First-principles data

According to GGA-PBE, MgCdSi2As4 (space group I-4, no. 82) (remark: doubtful: it includes the strain energy of another functional's geometry) has a heat of formation of -0.22 eV/atom. At the PET-MAD-S 1.6 (machine-learned potential) level, In2GaAs3 (space group P3m1, no. 156) shows a heat of formation of -0.38 eV/atom. At the GGA-PBEsol level, CoNiCu2Al6 (space group P3m1) shows a heat of formation of -0.43 eV/atom. At the GGA-PBEsol level, wurtz-stannite Li2CdGeS4 shows a heat of formation of -0.88 eV/atom. At the DFT-LDA level, MgPb4SnSe6 (space group P2/m, no. 10) shows a heat of formation of -0.67 eV/atom. According to GGA-PBE, MnNiAgGa (space group P4mm, no. 99) has a heat of formation of -0.04 eV/atom. At the MACE-MPA-0 (machine-learned potential) level, NbW2S6 (space group Cm, no. 8) (remark: doubtful: it includes the strain energy of another functional's geometry) shows a heat of formation of -0.88 eV/atom. At the PW91 level, Ag2Cu3Al5 (space group C2/m) (remark: doubtful: it includes the strain energy of another functional's geometry) shows a heat of formation of -0.14 eV/atom. At the GGA-PBEsol level, In8SbP3As4 (space group R3m, no. 160) shows a heat of formation of -0.16 eV/atom. At the PET-OMat-S+D3(BJ) (machine-learned potential) level, HfSi2C3 (space group Cmc21, no. 36) shows a heat of formation of -0.22 eV/atom. At the GGA-PBEsol level, CdSnPbCl6 (space group P312, no. 149) shows a heat of formation of -1.06 eV/atom. According to SevenNet-l3i5 (machine-learned potential), Cd2Sn2Hg4Te7S (space group I4/mmm) has a heat of formation of -0.16 eV/atom. At the r2SCAN meta-GGA level, Au2InSnBi2 (space group R3m) (remark: doubtful: it includes the strain energy of another functional's geometry) shows a heat of formation of -0.04 eV/atom. At the GGA-PBE level, GaAl3N4 (space group Cm, no. 8) shows a heat of formation of -1.17 eV/atom. At the MACE-MPA-0 (machine-learned potential) level, Fe2CoNi2 (space group Cm, no. 8) shows a heat of formation of 0.00 eV/atom. According to DFT-LDA, SnGeBiSb3Te8 (space group Pm, no. 6) (remark: doubtful: it includes the strain energy of another functional's geometry) has a heat of formation of 0.00 eV/atom.